{"formula": "Sc4SiGe3", "sg": "P-1", "case": "P-1 ordered phase, 25% dissimilar pairs", "xc": "PET-OMAD-S (machine-learned potential)", "ΔE vs. Cm order [meV atom⁻¹]": -1.534}
{"formula": "IrAg2Cu2Al5", "sg": "Cm", "xc": "HSE03", "V/N [Å³/atom]": 16}
{"formula": "Mo4SnSTe9", "sg": "Cm", "xc": "PET-OMat-S (machine-learned potential)", "remark": "doubtful: it includes the strain energy of another functional's geometry", "E_form [eV per atom]": -0.2}
{"formula": "HfAu5Zn4", "sg": "P4/mmm", "case": "-2% (001) biaxial strain", "xc": "DFT (PBEsol)", "remark": "doubtful", "energy relative to the unstrained structure [meV atom⁻¹]": 4.252}
{"formula": "VCuGa2", "sg": "P4/mmm", "xc": "N12", "second-order elastic constant C13 [GPa]": 105.2, "second-order elastic constant C33 [GPa]": 229.1, "second-order elastic constant C44 [GPa]": 82.43, "Hill-averaged Poisson ratio": 0.272, "longitudinal sound speed in the polycrystalline material [km s⁻¹]": 5.609, "transverse elastic wave velocity in the polycrystal [km s⁻¹]": 3.139}
{"formula": "GaS", "sg": "R-3m", "case": "ε_[11-20] = +2.4%, uniaxial", "xc": "DFT (r2SCAN)", "direction-averaged hole mass m_h (harmonic mean) [m_e]": 0.491}
{"formula": "Cr4Fe3Ni", "sg": "P-4m2", "xc": "DFT (r2SCAN)", "remark": "doubtful: it includes the strain energy of another functional's geometry", "E_form [eV per atom]": 0.4}
{"formula": "C17H13F3O5S", "sg": "P-1", "case": "at 1 GPa", "xc": "r2SCAN+D3(BJ)", "remark": "without LO-TO splitting", "top zone-centre optical mode [1/cm]": 3255}
{"formula": "SnHfMoS6", "sg": "P3m1", "case": "at 2 GPa", "xc": "hybrid DFT (HSE06)", "density of states within about 0.2 eV of the Fermi energy [states/eV per atom]": 0.146}
{"formula": "BaCr2O5", "sg": "Pmmn", "xc": "DFT (r2SCAN)", "E_form [eV per atom]": -2.4}
{"formula": "ε-Co", "sg": "P4132", "case": "-3.6% biaxial strain in (001), no Poisson relaxation", "expt.": "unstrained Co (phase not stated): band gap 0 eV (a metal, no gap)", "xc": "hybrid DFT (HSE06)", "calculated E_g [eV]": 0.0}
{"formula": "Ti6NO", "sg": "R-3", "xc": "RPA@r2SCAN", "E_form [eV per atom]": -1.2}
{"formula": "GdCoAl5", "sg": "P4/mmm", "xc": "PET-OMat-S (machine-learned potential)", "incompressibility [GPa]": 92}
{"formula": "Ga3Al3Sb2PAs3", "sg": "Cm", "case": "ε_[100] = -3%, uniaxial", "xc": "DFT (PBEsol)", "direction-averaged hole mass m_h (harmonic mean) [m_e]": 0.152, "energy relative to the unstrained structure [meV atom⁻¹]": 7.100, "applied uniaxial stress (σ > 0 for tension) [GPa]": -3.037}
{"formula": "Sc2PbZrO6", "sg": "R3", "xc": "mBJ", "calculated E_g [eV]": 4.2}
{"formula": "V2WO8", "sg": "Cmm2", "case": "+0.5% (001) biaxial strain", "xc": "DFT (r2SCAN)", "direction-averaged hole mass m_h (harmonic mean) [m_e]": 1.876, "energy relative to the unstrained structure [meV atom⁻¹]": 0.732, "mean biaxial stress (tension positive) [GPa]": 2.044}